First-principles data

We ran GGA-PBEsol on Ni2GeTi (Pmmn) and found that its lowest optical-branch frequency at the BZ center (negative for an imaginary mode) is 96.28 cm-1.
We ran PBE+U on TiSr3O5 (I4/mcm) and found that its calculated VBM–CBM gap is 3.10 eV.
We ran GFN1-xTB (tight binding) on NbSSe (P-6m2) (ordered P-6m2 structure with 5% unlike-atom pairs) and found that its calculated VBM–CBM gap is 0.00 eV.
We ran GGA-PBE on Ni4Mn4NbAs4 (I4/m) and found that its ΔEf is -0.22 eV/atom.
When Al5Cu2Ni2Ir (Cm) (biaxially strained by +2% in the (001) plane) is calculated with PET-OMat-S (machine-learned potential), the E_strain is 8.374 meV/atom and the mean biaxial stress (tension positive) is 4.720 GPa.
We ran GGA-PBEsol on a 2D slab of Pt3SnS2Se6 and found that its CBM depth below vacuum is 4.62 eV.
We ran revPBE on bismuth nickelate (R3c) (remark: doubtful: it includes the strain energy of another functional's geometry) and found that its ΔEf is -0.90 eV/atom.
When VWS2Se2 (P-3m1) (same cell size and shape as WMoS2Se2) is calculated with PBE+D3(BJ), the net spin moment is 0.14 μ_B/atom.
When IrNb3Si4 (Pm) is calculated with PET-OMat-S (machine-learned potential) (remark: without LO-TO splitting), the maximum zone-center phonon frequency (no LO-TO splitting) is 407 cm-1.
When ordered MgSn0.25Ge0.25Si0.5N2 (P1) (+1% strain applied along the [001] axis) is calculated with HSE06+D3(BJ), the calculated min. direct gap is 4.165 eV.
When Sb5Al3P4As4 (P1) is calculated with GGA-PBEsol, the calculated density is 4.750 g/cc, the mean NN distance is 2.502 Å, the a is 3.921 Å, the lattice parameter b is 8.192 Å, the lattice parameter c is 13.12 Å and the mean distance d_avg of the 4 nearest atoms from the Sb site is 2.819 Å.
When In3AlO6 (R3) is calculated with GGA-PBE, the volume is 12.0 Å3/atom.
We ran optB88-vdW on CoCu3 (P-6m2) and found that its near-Fermi-level density of states (DOS, window half-width ≈ 0.2 eV) is 0.612 states/eV per atom, its mean Fermi velocity ⟨vF⟩ is 4.458 10⁵ m/s, its spin polarisation of the electronic states near the Fermi level is -45.61 % and its maximum spin magnetic moment on a single atom is 1.463 μ_B.
When HfSSe (P-3m1) (at 2 GPa) is calculated with LDA (remark: without LO-TO splitting), the maximum zone-center phonon frequency (no LO-TO splitting) is 331 cm-1.
When a 2D slab of niobium ditelluride is calculated with GGA-PBE, the near-Fermi-level density of states (DOS, window half-width ≈ 0.2 eV) is 0.638 states/eV per atom.
We ran GGA-PBEsol on CsLaTe2 (R-3m) (remark: without LO-TO splitting) and found that its maximum zone-center phonon frequency (no LO-TO splitting) is 140 cm-1.
When ordered Ge0.5Si2.5N4 (I-4) is calculated with PET-OMat-S+D3(BJ) (machine-learned potential), the volume is 9.9 Å3/atom.
We ran GGA-PBE on titanium orthosilicate (Cmmm) (biaxially strained by -0.5% in the (001) plane) and found that its longest Ti bond length in the first coordination shell is 2.007 Å and its out-of-plane strain normal to (001) is 0.291 %.
When BVSi2 (R3m) is calculated with MACE-MPA-0 (machine-learned potential), the incompressibility is 147 GPa.
We ran PET-OMAD-S+D3(BJ) (machine-learned potential) on ordered In0.5Ga0.5YN2 (P-42m) and found that its lowest optical-branch frequency at the BZ center (negative for an imaginary mode) is 121.4 cm-1.
We ran PET-OMat-S (machine-learned potential) on CrHfN2 (P3m1) and found that its volume is 12.8 Å3/atom.
When ordered Ge0.25Si0.75O2 (P-4) is calculated with optB86b-vdW (remark: doubtful: it includes the strain energy of another functional's geometry), the ΔEf is -2.61 eV/atom.
We ran rev-vdW-DF2 on GeSb2Se2Te2 (R3m) (biaxially strained by +1.6% in the (0001) plane) and found that its E_strain is 3.365 meV/atom and its mean biaxial stress (tension positive) is 1.174 GPa.
When Mg2Ca2Li2O5 (P-3m1) is calculated with rigid-ion Morse (force field), the volume is 10.6 Å3/atom.